Within LDA on r2SCAN+rVV10 geometries, a free-standing (10-10) film of 6 cation layers cut from wurtzite (P63mc) GaN (2×1 cell, with 2 NH3 taken up on each face per 33 Å² cell) (remark: not checked against measurements) is found to have a surface energy (mean of both faces, relative to the crystal and free NH3 at 0 K) of -0.28 J/m2, an energy relative to the bulk wurtzite (P63mc) phase and free NH3 at 0 K of -48.6 meV per cation and an energy change from the bare film (per NH3 taken up, negative if favorable) of -2.267 eV.
Within DFT (PBEsol), B segregated to the coincidence interface between W(001) and TiN(001) (area per solute 0.80 nm², supercell with 8:9 surface cells, rotation angle 45°, in-plane strains in TiN of -0.2% and -0.2%) (remark: the same calculation in r2SCAN missed its lab check; an idealized interface, with no sites tried inside the TiN) is found to have a Rice-Wang change in the work of separation per solute atom (negative if embrittling) (solute on the W fracture surface) of 0.21 eV.
The reaction O-H* + Hf(NMe2)4 → O-Hf(NMe2)3* + HNMe2 (Hf(NMe2)4 = tetrakis(dimethylamido)hafnium) at a full inhibitor layer of 2,2,6,6-tetramethyl-3,5-heptanedione (enol) (bound by Hthd + OH* → C11H19O2* + H2O; 1.4 per nm²) on amorphous SiO2 with 4.1 OH per nm² (1.45 nm² cell, gas at 10 Pa) was studied in transition-state theory on optB88-vdW//r2SCAN+rVV10 (remark: not checked against measurements; from a constrained structure, not a true saddle; one patch of a glass that a learned potential made; the reference layer relaxed to a lower form; the slab has a lower form; with estimated vibrations), where its log10 of the net rate per site in s⁻¹, ignoring competing reactions (150 °C) equals -6.8, its log10 of the net rate per site in s⁻¹, ignoring competing reactions (250 °C) equals -6.5 and its log10 of the net rate per site in s⁻¹, ignoring competing reactions (350 °C) equals -6.3.
N2H4* + O* -> NH2NH* + OH* on Ru (10-15) was studied in RPBE//rev-vdW-DF2 (remark: the barrier may be too low, as DFT didn't follow the whole path), where its activation barrier from the separately adsorbed reactants equals 0.89 eV.
Within B3LYP-D4/C-PCM, the second intermediate in the aqueous cleavage of the Si-O bond of SiF3-OSi(CH3)3 (a cluster model of a silylated oxide or low-k film) by H3PO4 (3 further explicit waters, etchant at 1 mol/L, associative path; at this point: adduct) is found to have a Si-O distance (bond to the leaving group) of 1.740 Å.
CH4 adsorbate on the clean (110) face of rutile-structured SnO2 (adsorbed without dissociation, 0.78/nm²) was studied in ωB97M-V//r2SCAN+rVV10 (remark: depends on the slab's thickness), where its adsorption energy (negative if bound) equals -0.44 eV.
Within r2SCAN+rVV10, the reaction Ni* + CO(g) → Ni(CO)* at a top Ni atom (originally bonded to 5 Cl) on (10-14) facet of NiCl2 (1.44 nm² supercell) (remark: not checked against measurements) is found to have a reaction energy of the ligand's uptake of -0.76 eV.
a single gas-phase pair of neutral Ne atoms (lowest state found, referenced to the free atoms) was studied in scalar-relativistic LDA (remark: the same calculation in r2SCAN missed its lab check on noble gases' repulsion below 80 eV), where its interaction energy (2.4 Å apart) equals -0.009 eV and its interaction energy (2.6 Å apart) equals -0.020 eV.